DFT results

PBEsol ΔSCF on r2SCAN+rVV10 geometries predicts that a surface P atom (bonded to 3 In, and to Al of the adsorbate; 0.1 Å below the adsorbate-free surface's top heavy atom; one of 2 alike) beside the adsorbed product of the step AlMe3 → AlMe2* + Me* on clean (110)-oriented InP surface (coverage 0.68 per nm²) (remark: its lab check passed, but had no case like this; the product may have lower forms) has a P 2p3/2 BE (vs. E_vac of the adsorbate-free surface, one-point calibration to experiment) of 133.47 eV and a P 2p3/2 BE shift from the substrate signal of -0.04 eV.